{"formula": "NiIrMo₂", "sg": "Cmmm", "xc": "r²SCAN", "volume per atom [Å^3/atom]": 14.0}
{"formula": "calcium dioxide (CaO₂)", "sg": "Immm", "xc": "r²SCAN", "minimum optical phonon frequency ω_min at the Γ point (imaginary modes negative) [cm-1]": 231.0, "average high-frequency dielectric constant": 3.058, "orientationally averaged refractive index in the long-wavelength limit": 1.749, "experimental value": "CaO2 (tetragonal, I4/mmm): refractive index 1.895 (at 589 nm)"}
{"formula": "ordered ZnIn₁.₅Al₀.₅O₄", "sg": "R3̄m", "xc": "r²SCAN", "calculated Eg (direct) [eV]": 2.317}
{"formula": "TlAgNa₂Br₆", "sg": "R3", "xc": "GAM", "CBM effective mass [m_e]": 0.40}
{"formula": "Be₃HgS₂Se₂", "sg": "Pmm2", "xc": "MACE-MPA-0 (machine-learned potential)", "ΔHf [eV atom⁻¹]": -0.68}
{"formula": "TiHf₂Se₃Te₃", "sg": "P3m1", "case": "uniaxially strained by +1.5% along [112̄0]", "xc": "HSE06+D3(BJ)", "near-Fermi-level density of states (DOS, window half-width ≈ 0.2 eV) [states/eV per atom]": 0.171, "ΔE vs. the undeformed cell [meV per atom]": 1.601, "σ (uniaxial, tension positive) [GPa]": 1.375}
{"formula": "YLi₂O₆I", "sg": "R3̄", "case": "external pressure of 4 GPa", "xc": "PBEsol", "volume per atom [Å^3/atom]": 11.2}
{"formula": "TiYN₂", "sg": "R3̄m", "xc": "WC", "near-Fermi-level density of states (DOS, window half-width ≈ 0.2 eV) [states/eV per atom]": 0.327, "mean magnitude of the group velocity on the Fermi surface [10⁵ m/s]": 5.808}
{"formula": "HfNbCAl", "sg": "P63mc", "xc": "r²SCAN", "e-ph resistivity at 300 K (I ∥ ab) [μΩ·cm]": 19.20, "phonon-induced electrical resistivity in the c direction at 300 K [μΩ·cm]": 21.70, "EPC constant λ": 0.270, "mean free path of electrons at 300 K [nm]": 10.73}
{"formula": "ordered Al₀.₂₅In₀.₇₅Te", "sg": "Pm3̄m", "xc": "PET-OMat-S (machine-learned potential)", "remark": "without LO-TO splitting", "ω_max(Γ) [cm-1]": 116}
{"formula": "ZrInNaF₆", "sg": "P312", "xc": "MS-B86bl", "CBM effective mass [m_e]": 1.33}
{"formula": "SnPtZr", "sg": "F4̄3m", "xc": "MS1", "ΔHf [eV atom⁻¹]": -1.21}